Calculated properties

PBE gives Ni4AuCuSn2 in R-3m (-3.6% biaxial strain in the (10-10) plane, other dimensions held) a density of states N(E) averaged over approximately E_F ± 0.2 eV of 0.485 states/eV per atom, a strain energy per atom of 43.36 meV atom⁻¹ and a half-trace of the in-plane stress tensor (compression negative) of -14.93 GPa.

PBEsol predicts that Sn₇Si₃ (tin silicide) in Imm2, #44 has a density of states N(E) averaged over approximately E_F ± 0.2 eV of 0.506 states/eV per atom.

LDA predicts that LaNi₂Ge₂ (lanthanum nickel germanide) in I4/mmm, #139 has a density of states N(E) averaged over approximately E_F ± 0.2 eV of 0.771 states/eV per atom.

AM05 gives TiAgCu2 in Fm-3m a density of states N(E) averaged over approximately E_F ± 0.2 eV of 0.793 states/eV per atom and an average electron speed at the Fermi level of 3.261 10⁵ m/s.

LDA predicts that SrHg2As2 in P-3m1 has a density of states N(E) averaged over approximately E_F ± 0.2 eV of 0.068 states/eV per atom.

PBE predicts that In4NP2Sb in P-4m2 (remark: doubtful) has a density of states N(E) averaged over approximately E_F ± 0.2 eV of 0.105 states/eV per atom.

LDA predicts that NiCu₅ intermetallic in C2/m, #12 (under biaxial strain of +1% in the (001) plane) has a density of states N(E) averaged over approximately E_F ± 0.2 eV of 0.399 states/eV per atom, a strain energy per atom of 2.223 meV atom⁻¹ and a half-trace of the in-plane stress tensor (compression negative) of 3.503 GPa.

r²SCAN predicts that hcp Ag in P63/mmc has a density of states N(E) averaged over approximately E_F ± 0.2 eV of 0.273 states/eV per atom and an average electron speed at the Fermi level of 14.18 10⁵ m/s.

PBEsol gives Mn2Fe2Co in Cm (+3.6% biaxial strain in the (001) plane) (remark: doubtful) a density of states N(E) averaged over approximately E_F ± 0.2 eV of 1.464 states/eV per atom, a spin polarization near E_F of -9.44 %, a largest on-site spin moment of 1.495 μB, a strain energy per atom of 31.27 meV atom⁻¹ and a half-trace of the in-plane stress tensor (compression negative) of 12.38 GPa.

PBEsol predicts that a two-dimensional (2D) nanosheet of CuGeO₂ (remark: doubtful) has a density of states N(E) averaged over approximately E_F ± 0.2 eV of 0.217 states/eV per atom.

PBEsol gives Y₂InGa₅ intermetallic in I4/mmm, #139 (in the unit cell of Y₂Al₅In) (remark: doubtful) a density of states N(E) averaged over approximately E_F ± 0.2 eV of 0.379 states/eV per atom.

PBEsol gives Ni₂AgSn intermetallic in Fm3̄m, #225 (in the unit cell of Ni₂MnSn) a density of states N(E) averaged over approximately E_F ± 0.2 eV of 0.536 states/eV per atom, an average electron speed at the Fermi level of 6.471 10⁵ m/s and a largest on-site spin moment of 0.000 μB.

LDA gives Ti₂Ga₂SnGe (titanium gallium tin germanide) in P4mm, #99 a density of states N(E) averaged over approximately E_F ± 0.2 eV of 0.654 states/eV per atom.

PBE gives TiPd5 in F-43m (on the lattice of ZrPd5) a density of states N(E) averaged over approximately E_F ± 0.2 eV of 0.819 states/eV per atom.

PBE gives TiNbCu₂ intermetallic in Pmm2, #25 (at a pressure of 2 GPa) a density of states N(E) averaged over approximately E_F ± 0.2 eV of 0.725 states/eV per atom and an average electron speed at the Fermi level of 3.807 10⁵ m/s.

r²SCAN predicts that Ni₃Ag₃Sn₂ intermetallic in Amm2, #38 has a density of states N(E) averaged over approximately E_F ± 0.2 eV of 0.524 states/eV per atom.

WC gives Ag2PtGa in F-43m a density of states N(E) averaged over approximately E_F ± 0.2 eV of 0.343 states/eV per atom and an average electron speed at the Fermi level of 10.11 10⁵ m/s.

PBE gives Sn₃Bi₂ intermetallic in Pn3̄m, #224 (+4.5% uniaxial deformation along [111], cell otherwise fixed) (remark: doubtful: the k-mesh, or the interpolation on it, may be too coarse) a density of states N(E) averaged over approximately E_F ± 0.2 eV of 0.391 states/eV per atom.

r²SCAN gives C₂GePb₃ in P3m1, #156 (remark: doubtful: the k-mesh, or the interpolation on it, may be too coarse) a density of states N(E) averaged over approximately E_F ± 0.2 eV of 0.222 states/eV per atom.

PBEsol gives CsLaTi₂Se₆ (cesium lanthanum titanium selenide) in P6̄m2, #187 a density of states N(E) averaged over approximately E_F ± 0.2 eV of 0.366 states/eV per atom.

AM05 gives HfW₂MoN₄ (hafnium tungsten molybdenum nitride) in P3̄m1, #164 (+3% biaxial strain parallel to (101̄0), zero out-of-plane strain) a density of states N(E) averaged over approximately E_F ± 0.2 eV of 0.383 states/eV per atom.

PBEsol gives Sr2PdZnSi6 in Cm a density of states N(E) averaged over approximately E_F ± 0.2 eV of 0.244 states/eV per atom.

PBE predicts that Ta3GeS4O in P-6m2 has a density of states N(E) averaged over approximately E_F ± 0.2 eV of 0.366 states/eV per atom.

LDA predicts that WMoN₂ (tungsten molybdenum nitride) in P3m1, #156 (+1.5% biaxial strain parallel to (0001), zero out-of-plane strain) has a density of states N(E) averaged over approximately E_F ± 0.2 eV of 0.351 states/eV per atom, a strain energy per atom of 12.08 meV atom⁻¹ and a half-trace of the in-plane stress tensor (compression negative) of 13.10 GPa.